Simulation summary

r²SCAN+rVV10 run on CdOI2 (space group I4/mmm) finished: theoretical density = 6.18 g/cm³, formation energy with respect to competing phases = 256 meV/atom, cohesive energy = 2.20 eV per atom, electronic DOS g(EF) = 0.34 per eV per atom
DFT (r2SCAN) run on Ti2Ru2Si (space group C2/m, no. 12) finished: ΔEf = -0.77 eV per atom
DFT (r2SCAN) run on Ba5Ir2O10 (space group C2221, no. 20) finished: bulk modulus K = 67 GPa
r²SCAN+rVV10 run on (31-1)-oriented LiAlV2S6 surface (space group C2, no. 5) (remark: perhaps lowered by a distortion) finished: specific surface energy = 0.08 J/m²
DFT (r2SCAN) run on BaMo2O6 (space group P-1) finished: theoretical density = 5.29 g/cm³, formation energy with respect to competing phases = 72 meV/atom, cohesive energy = 5.84 eV per atom, electronic DOS g(EF) = 0.13 per eV per atom
r²SCAN+rVV10 run on Zr2SiSe6 (space group P-3m1, no. 164) finished: theoretical density = 5.12 g/cm³, formation energy with respect to competing phases = 82 meV/atom, cohesive energy = 4.80 eV per atom
DFT (r2SCAN) run on (100)-oriented GeS2 surface (space group Fd-3m, no. 227) finished: ionisation energy = 6.31 eV
r²SCAN+U run on CoMn2WO6 (space group R3, no. 146) finished: site magnetic moment (max.) = 4.17 Bohr magnetons, μ_0M_s = 0.00 T, E(lowest non-FM order) − E(FM) = -28 meV per magnetic atom
r²SCAN+U run on Ba2Fe6O11 (space group P321) finished: theoretical density = 4.43 g/cm³, formation energy with respect to competing phases = 88 meV/atom
DFT (r2SCAN) run on La7Zr5Os3O28 (space group R-3m) finished: theoretical density = 6.69 g/cm³, formation energy with respect to competing phases = 28 meV/atom, cohesive energy = 6.86 eV per atom
DFT (r2SCAN) run on BiSnCl5 (space group P21/c, no. 14) finished: atomic volume = 30.6 Å3/atom
r²SCAN+rVV10 run on Ni2P2O6·10H2O (space group Cm, no. 8) finished: atomic volume = 7.8 Å3/atom
hybrid DFT (HSE06) run on Bi7CoAl4O18 (space group P1, no. 1) finished: calculated bandgap = 2.70 eV
r²SCAN+rVV10 run on PtWSe4 (space group P3m1, no. 156) finished: ΔEf = -0.44 eV per atom
HSEsol run on Na4Li7Cu3SnTe9 (space group C2221, no. 20) finished: calculated bandgap = 1.14 eV
DFT (r2SCAN) run on Ti2WMo2Mn6In (space group Immm, no. 71) finished: site magnetic moment (max.) = 3.10 Bohr magnetons, μ_0M_s = 0.73 T, magnitude of the spin polarisation P at the Fermi energy = 9 %
DFT (r2SCAN) run on Sr2RuO5 (space group P21/c, no. 14) finished: theoretical density = 5.06 g/cm³, formation energy with respect to competing phases = 36 meV/atom, cohesive energy = 5.15 eV per atom
r²SCAN+rVV10 run on Co3TiS5 (space group C2/m, no. 12) finished: ΔEf = -0.83 eV per atom
DFT (r2SCAN) run on Cu2TaAl (space group P3m1, no. 156) finished: magnetic moment per atom = 0.07 μ_B/atom
DFT (r2SCAN) run on Y2Ga3 (space group Immm) finished: bulk modulus K = 74 GPa
r²SCAN+U run on tetragonal rutile VO2 finished: theoretical density = 4.67 g/cm³; vs experiment: density = 4.65 g/cm³ (tetragonal, theoretical density)
r²SCAN+U run on Mn2IrO6 (space group P-421m) finished: site magnetic moment (max.) = 2.61 Bohr magnetons, μ_0M_s = 0.00 T, magnitude of the spin polarisation P at the Fermi energy = 0.00 %, E(lowest non-FM order) − E(FM) = -6 meV per magnetic atom
DFT (r2SCAN) run on Sr2WO4S (space group C2/c, no. 15) finished: magnetic moment per atom = 0.00 μ_B/atom
hybrid DFT (HSE06) run on La5P3Te (space group Cmcm, no. 63) finished: calculated bandgap = 0.00 eV
HSE06 with spin-orbit coupling run on LiTl2CuSiTe4 (space group Cm, no. 8) finished: calculated bandgap = 0.87 eV
DFT (r2SCAN) run on Pd3InSi4 (space group C2/m) finished: theoretical density = 6.50 g/cm³, formation energy with respect to competing phases = 85 meV/atom, cohesive energy = 4.50 eV per atom, electronic DOS g(EF) = 0.28 per eV per atom
DFT (r2SCAN) run on BiRhRuO6 (space group Cc, no. 9) finished: ΔEf = -1.09 eV per atom
DFT (r2SCAN) run on Nb3Al (space group P4/mmm, no. 123) finished: magnetic moment per atom = 0.00 μ_B/atom
r²SCAN+rVV10 run on CoO2H (space group Pbcn, no. 60) finished: calculated bandgap = 1.41 eV
HSEsol run on RbK2Na6Sb3 (space group P-3m1) finished: ΔEf = -0.51 eV per atom
r²SCAN+rVV10 run on Cu2MnHfS4 (space group R-3m, no. 166) finished: atomic volume = 17.8 Å3/atom
r²SCAN+rVV10 run on KTl8ScTe6 (space group I4/m, no. 87) finished: atomic volume = 32.2 Å3/atom